Q: What does r2SCAN with HSE06 band edges give for Mg on Al's site in Ruddlesden-Popper SrLa2Al2O7 [I4/mmm] (in the growth that favours it most) (remark: further charges may be stable)?
A: The E_f(q = +1, EF = E_VBM) is 1.69 eV, the E_f(q = 0, EF = E_VBM) is 1.00 eV and the E_f(q = -1, EF = E_VBM) is 1.90 eV.